Calculated properties

Calculations on Sr3LaNb3O12 (R3, rhombohedral) with r²SCAN yield an electron density of states mass of 2.5 m_e, an effective density of conduction states at 300 K of 1e+20 per cm³, a distance to the next conduction band of 0.06 eV, a hole mass of 4.3 m_e, a hole density of states mass of 7.9 m_e and an effective density of valence states at 300 K of 5.5e+20 per cm³. Calculations on Fr2NiBr5 (I4mm) with r2SCAN+U+rVV10 yield an electron density of states mass of 2.8 m_e, an effective density of conduction states at 300 K of 1.2e+20 per cm³, a distance to the next conduction band of its spin of 4.68 eV, a distance to the conduction bottom of the other spin of 1.56 eV, a hole mass of 2.0 m_e and a hole density of states mass of 3.1 m_e. Calculations on Li5PuO6 (C2/m, monoclinic) with r²SCAN yield an electron density of states mass of 3.0 m_e, an effective density of conduction states at 300 K of 1.3e+20 per cm³, a distance to the next conduction band of its spin of 0.15 eV, a distance to the conduction bottom of the other spin of 0.15 eV, a hole mass of 2.0 m_e and a hole density of states mass of 2.7 m_e. With r²SCAN, we obtain for Ti2Ru3Sb2 (R3m, rhombohedral) an electron density of states mass of 1.6 m_e, an effective density of conduction states at 300 K of 5.1e+19 per cm³, a distance to the next conduction band of 0.36 eV, a hole mass of 0.59 m_e, a hole density of states mass of 0.88 m_e and an effective density of valence states at 300 K of 2.1e+19 per cm³. With r²SCAN, we obtain for Ag2HfS3 (Cmce) an electron density of states mass of 1.8 m_e, an effective density of conduction states at 300 K of 6.2e+19 per cm³, a distance to the next conduction band of 0.00 eV, a hole mass of 0.60 m_e, a hole density of states mass of 0.86 m_e and an effective density of valence states at 300 K of 2e+19 per cm³. With r2SCAN+U, we obtain for BaMnFeF7 (P21/c, monoclinic) an electron density of states mass of 35 m_e, an effective density of conduction states at 300 K of 5.1e+21 per cm³, a distance to the next conduction band of its spin of 0.00 eV, a distance to the conduction bottom of the other spin of 3.12 eV, a hole mass of 30 m_e and a hole density of states mass of 12 m_e. With r2SCAN+rVV10, we obtain for Li2PbThTe4 (P2/m, monoclinic) an electron density of states mass of 1.1 m_e, an effective density of conduction states at 300 K of 2.9e+19 per cm³, a distance to the next conduction band of 0.71 eV, a hole mass of 0.52 m_e, a hole density of states mass of 1.5 m_e and an effective density of valence states at 300 K of 4.8e+19 per cm³. With r²SCAN, we obtain for Ba2SrO3 (Immm, orthorhombic) an electron density of states mass of 0.64 m_e, an effective density of conduction states at 300 K of 1.3e+19 per cm³, a distance to the next conduction band of 1.16 eV, a hole mass of 1.1 m_e, a hole density of states mass of 4.0 m_e and an effective density of valence states at 300 K of 2e+20 per cm³. With r²SCAN, we obtain for Ba2MgF6 (P-3m1, trigonal) an electron density of states mass of 2.5 m_e, an effective density of conduction states at 300 K of 1e+20 per cm³, a distance to the next conduction band of 0.00 eV, a hole mass of 2.5 m_e, a hole density of states mass of 3.6 m_e and an effective density of valence states at 300 K of 1.7e+20 per cm³. With r2SCAN+U, we obtain for MgVF4 (Cmmm) an electron density of states mass of 0.55 m_e, an effective density of conduction states at 300 K of 1e+19 per cm³, a distance to the next conduction band of its spin of 1.08 eV, a hole density of states mass of 42 m_e, an effective density of valence states at 300 K of 6.7e+21 per cm³ and a distance to the next valence band of its spin of 0.07 eV. Calculations on RbNiRhCl6 (P312) with r2SCAN+U+rVV10 yield an electron density of states mass of 13 m_e, an effective density of conduction states at 300 K of 1.2e+21 per cm³, a distance to the next conduction band of its spin of 0.01 eV, a distance to the conduction bottom of the other spin of 0.02 eV, a hole mass of 10 m_e and a hole density of states mass of 12 m_e. Calculations on NaMg2GaS4 (I-42m) with r²SCAN yield an electron density of states mass of 0.29 m_e, an effective density of conduction states at 300 K of 3.9e+18 per cm³, a distance to the next conduction band of 0.53 eV, a hole mass of 2.6 m_e, a hole density of states mass of 3.8 m_e and an effective density of valence states at 300 K of 1.8e+20 per cm³. With r2SCAN+U, we obtain for CsCuCrF6 (Imma) an electron density of states mass of 20 m_e, an effective density of conduction states at 300 K of 2.2e+21 per cm³, a distance to the next conduction band of its spin of 0.35 eV, a hole density of states mass of 18 m_e, an effective density of valence states at 300 K of 1.9e+21 per cm³ and a distance to the next valence band of its spin of 0.05 eV. Calculations on BiNiO(AsO4) (P-1, triclinic) with r2SCAN+U yield an electron density of states mass of 1.8 m_e, an effective density of conduction states at 300 K of 6e+19 per cm³, a distance to the next conduction band of its spin of 0.15 eV, a hole mass of 4.2 m_e, a hole density of states mass of 6.7 m_e and an effective density of valence states at 300 K of 4.4e+20 per cm³. With r²SCAN, we obtain for CaGa4S7 (Pmn21, orthorhombic) an electron density of states mass of 0.52 m_e, an effective density of conduction states at 300 K of 9.4e+18 per cm³, a distance to the next conduction band of 0.19 eV, a hole mass of 1.9 m_e, a hole density of states mass of 4.8 m_e and an effective density of valence states at 300 K of 2.7e+20 per cm³. With r2SCAN+rVV10, we obtain for Ba3LaLuS6 (R-3c) an electron density of states mass of 5.2 m_e, an effective density of conduction states at 300 K of 3e+20 per cm³, a distance to the next conduction band of 0.23 eV, a hole mass of 2.7 m_e, a hole density of states mass of 4.8 m_e and an effective density of valence states at 300 K of 2.6e+20 per cm³.